At the HSE06 level, C on O's site with added H near the interface of amorphous Al2O3 on β-Ga2O3(-201) (3.4 Å into the β-Ga2O3 from interface 1) (remark: one site in one model; this method missed its lab check) shows an A_iso(C-13) at the site of maximum spin density, q = 0 of 41.6 MHz.